First-principles data

Q: What does DFT (r2SCAN) give for BaBe3O4 (#190)?
A: The enthalpy of formation is -2.94 eV atom⁻¹.